InGaZnO4 (amorphous, quench rate = 270 K/ps), O atom (bonded to 1 In and 3 Zn; 3.84 Å from the defect) at interstitial H (charge +1; as a hydroxyl; nearest metals Zn at 2.5 Å, Ga at 2.6 Å, In at 2.6 Å, Zn at 2.9 Å and In at 3.1 Å) | LAK on r2SCAN geometries (remark: such values missed their lab check; a learned potential made the glass) | oxygen-17 quadrupolar coupling C_Q: -1.73 MHz